Computed values

Q: What does r²SCAN give for hydrogen interstitial in melt-quenched amorphous InGaZnO$_4$ (3 K/ps) (charge -1, with H bonded to Zn at 1.73 Å, Ga at 1.78 Å, and 2.46 Å from the nearest O) (remark: a learned potential made the glass; this method's wavenumbers just missed their lab check)?
A: The highest harmonic wavenumber of H is 1344 cm-1 and the Bader charge of H is -0.44 e.